Simulation summary

We ran r2SCAN on Al substituting for Co at the coincidence interface of Si-terminated CoSi2(111) with Si-terminated 3C-SiC(111) (one solute atom per 1.10 nm², matched at 9:13 surface cells, rotated by 13.9°, SiC strained by 1.5% and 1.5%) (remark: not checked against measurements; an idealized interface, with no sites tried inside the SiC) and found that its E_seg at the most stable segregation site, relative to a substitutional site in bulk CoSi2 (negative if bound) is -0.85 eV.
We ran r2SCAN on W-for-Si substitution at the Si-terminated CoSi2(111)/Ta-terminated TaN(0001) (WC-type) CSL interface (Γ = 1/0.86 atoms/nm², 7:12 interface supercell, twisted by 10.9°, TaN lattice strained -2.2% and -2.2%) (remark: not checked against measurements; an idealized interface, with no sites tried inside the TaN; may depend strongly on the coverage; the solute relaxes over 1 Å off that site) and found that its E_seg at the most stable segregation site, relative to a substitutional site in bulk CoSi2 (negative if bound) is -0.14 eV.